Simulation summary

[transition-state theory on HSE06-D3(BJ)//r2SCAN+rVV10] a-Si3N4 surface bearing 4.3 NH2 groups and 4.3 NH groups per nm², RuO4 adsorbed on a full inhibitor layer of hexafluoroacetylacetone (enol) (bound by Hhfac + NH2* → C5HO2F6* + NH3; 1.7 per nm²), supercell area of 1.16 nm² (remark: not checked against measurements; one patch of a glass that a learned potential made; the slab has a lower form; with estimated vibrations): Arrhenius activation energy Ea,des for desorption of the intact molecule, T = 250 °C = 0.25 eV, 150 °C rate constant for desorption as the intact molecule, as log10(k/s⁻¹) = 12.4, 250 °C rate constant for desorption as the intact molecule, as log10(k/s⁻¹) = 13.0
[transition-state theory on rev-vdW-DF2//r2SCAN+rVV10] clean C54-TiSi2(001), MoO2Cl2 adsorbed on a full inhibitor layer of (dimethylamino)trimethylsilane (bound by SiMe3(NMe2) → SiC3H9* + C2H6N*; 1.3 per nm²), supercell area of 1.57 nm² (remark: not checked against measurements; the slab has a lower form; with estimated vibrations): Arrhenius activation energy Ea,des for desorption of the intact molecule, T = 400 °C = 4.46 eV, 250 °C rate constant for desorption as the intact molecule, as log10(k/s⁻¹) = -23.7, 400 °C rate constant for desorption as the intact molecule, as log10(k/s⁻¹) = -14.1, 550 °C rate constant for desorption as the intact molecule, as log10(k/s⁻¹) = -8.1